{"compound": "TaWGeSi3", "space_group": "P4mm", "system": "+1.6% biaxial strain in the (100) plane", "method": "r2SCAN", "density of states within about 0.2 eV of the Fermi energy [states/eV per atom]": 0.228, "ΔE vs. the undeformed cell [meV atom⁻¹]": 8.660, "direction-averaged in-plane stress σip (positive for tension) [GPa]": 6.095}